First-principles data

Formula  Space group  Functional  Permittivity at 633 nm (ε1)  Permittivity at 633 nm (ε2)
orthorhombic Si1 Sr2 Zn3  No. 69  r2SCAN  -10  11
Hf2GeSi  P21/m  r2SCAN  1.3  20